{"formula": "BaCuBi", "sg": "P63/mmc", "xc": "r2SCAN+rVV10", "mass density [g cm⁻³]": 7.50, "formation energy ΔE_cp relative to the most competing phases [meV atom⁻¹]": 62, "atomisation energy per atom [eV atom⁻¹]": 3.64, "N(E_F) [per eV per atom]": 0.04}
{"formula": "Ba2As", "sg": "P-3m1", "xc": "PBE", "mass density [g cm⁻³]": 3.63, "formation energy ΔE_cp relative to the most competing phases [meV atom⁻¹]": 28, "atomisation energy per atom [eV atom⁻¹]": 3.15, "N(E_F) [per eV per atom]": 0.58}
{"formula": "La3Fe2H13", "sg": "R-3m", "xc": "r2SCAN", "mass density [g cm⁻³]": 4.25, "atomisation energy per atom [eV atom⁻¹]": 3.35}
{"formula": "Ba2NiSi3", "sg": "P-62m", "xc": "r2SCAN", "mass density [g cm⁻³]": 4.62, "formation energy ΔE_cp relative to the most competing phases [meV atom⁻¹]": 66, "atomisation energy per atom [eV atom⁻¹]": 4.27, "N(E_F) [per eV per atom]": 0.25}
{"formula": "Ir4Ga4Sn", "sg": "P4mm", "case": "spin polarisation off", "xc": "r2SCAN", "mass density [g cm⁻³]": 14.05, "atomisation energy per atom [eV atom⁻¹]": 5.15, "N(E_F) [per eV per atom]": 0.31}
{"formula": "LiAlSi2O6", "sg": "C2/c", "experimental value": "density 3.2 g/cm³ (spodumene, specific gravity of mineral)", "xc": "r2SCAN", "mass density [g cm⁻³]": 3.17, "formation energy ΔE_cp relative to the most competing phases [meV atom⁻¹]": 7, "atomisation energy per atom [eV atom⁻¹]": 6.18}
{"formula": "NaErCdF6", "sg": "P3", "xc": "r2SCAN", "mass density [g cm⁻³]": 6.54, "formation energy ΔE_cp relative to the most competing phases [meV atom⁻¹]": 0}
{"formula": "Hf2CO2", "sg": "P-3m1", "xc": "r2SCAN", "mass density [g cm⁻³]": 11.42, "formation energy ΔE_cp relative to the most competing phases [meV atom⁻¹]": 166, "atomisation energy per atom [eV atom⁻¹]": 7.75}
{"formula": "Ti2Au2C", "sg": "P-3m1", "xc": "r2SCAN", "mass density [g cm⁻³]": 11.32, "formation energy ΔE_cp relative to the most competing phases [meV atom⁻¹]": 39, "atomisation energy per atom [eV atom⁻¹]": 5.41, "N(E_F) [per eV per atom]": 0.43}
{"formula": "AcRhGe", "sg": "Pnma", "xc": "r2SCAN", "mass density [g cm⁻³]": 10.06, "formation energy ΔE_cp relative to the most competing phases [meV atom⁻¹]": 145, "atomisation energy per atom [eV atom⁻¹]": 5.09, "N(E_F) [per eV per atom]": 0.42}
{"formula": "Pt2B2O", "sg": "I4/mmm", "xc": "PBE", "mass density [g cm⁻³]": 9.94, "atomisation energy per atom [eV atom⁻¹]": 6.25, "N(E_F) [per eV per atom]": 0.05}
{"formula": "ThGeSb", "sg": "P4/nmm", "xc": "r2SCAN", "mass density [g cm⁻³]": 8.64, "formation energy ΔE_cp relative to the most competing phases [meV atom⁻¹]": 167, "atomisation energy per atom [eV atom⁻¹]": 4.77, "N(E_F) [per eV per atom]": 0.51}
{"formula": "Pb2Bi2U2O11", "sg": "Pm", "xc": "r2SCAN", "mass density [g cm⁻³]": 9.42, "formation energy ΔE_cp relative to the most competing phases [meV atom⁻¹]": 65, "atomisation energy per atom [eV atom⁻¹]": 5.29}
{"formula": "RbNi2Se2", "sg": "I4/mmm", "xc": "PBE", "mass density [g cm⁻³]": 5.46, "formation energy ΔE_cp relative to the most competing phases [meV atom⁻¹]": 62, "atomisation energy per atom [eV atom⁻¹]": 3.62, "N(E_F) [per eV per atom]": 0.98}
{"formula": "LuCoNi", "sg": "Imma", "xc": "r2SCAN", "mass density [g cm⁻³]": 11.19, "formation energy ΔE_cp relative to the most competing phases [meV atom⁻¹]": 37, "atomisation energy per atom [eV atom⁻¹]": 4.88, "N(E_F) [per eV per atom]": 0.73}
{"formula": "LiScO2 (lithium scandate)", "sg": "I41/amd", "xc": "rev-vdW-DF2", "mass density [g cm⁻³]": 3.43, "formation energy ΔE_cp relative to the most competing phases [meV atom⁻¹]": -68}